First-principles data

Q: What does r2SCAN+rVV10 give for a free-standing (010) film of 2 cation layers cut from non-polar orthorhombic (Pbcn) ZrO2 (indexed on a 5.0 × 5.6 × 5.2 Å cell, bare) (remark: not checked against measurements; the Pbcn crystal isn't quite a minimum; the film left that phase as it relaxed, and what it became depends on the search)?
A: The bond length averaged over cation layer 1 as counted from each of the two surfaces is 2.032 Å.

Task: estimate the r2SCAN+rVV10 result for a Cl atom (in Cl3Si; bonded to Si, and to Cu of the surface) of reacted SiCl4 (split into Cl3Si (on Cu) and Cl (on Cu)) on clean Cu(111) surface (adsorbed at an areal density of 1.14/nm²) (remark: other products may be lower).
Answer: interatomic distance between bonded Cl and Si atoms 2.13 Å, d(Cl–Cu_surf) 2.63 Å and Δz above the uppermost heavy atom of the adsorbate-free surface 2.7 Å

Q: What does r2SCAN + Boltzmann transport with a constant relaxation time give for YHg3 (P6_3/mmc, hexagonal) (r2SCAN-relaxed structure) (remark: this method missed its lab check on Hall coefficients for a constant mean free path; the mean Hall coefficient's sign depends on the scattering that is assumed)?
A: The ordinary R_H (B ∥ a, B → 0, 295 K) is -1.56 ×10⁻¹⁰ m³/C, the ordinary weak-field Hall coefficient at 295 K with the field along the c axis (negative for electron-like carriers) is -0.141 ×10⁻¹⁰ m³/C and the ordinary R_H at 295 K (low-field limit, directional average, negative if electron-like) is -1.09 ×10⁻¹⁰ m³/C.

Task: estimate the LAK on r2SCAN geometries result for a Ga atom (bonded to 4 O; 3.13 Å from the defect) at interstitial H (charge -1; as H on metal; nearest metals In at 1.7 Å, Ga at 3.1 Å, Ga at 3.5 Å, Zn at 3.7 Å and Ga at 3.7 Å) in underdense amorphous InGaZnO4 of density 5.24 g/cm³ (remark: such values missed their lab check; a learned potential made the glass; usually not the lowest form at this charge).
Answer: ⁷¹Ga quadrupole coupling C_Q (eQV_zz/h) 17.2 MHz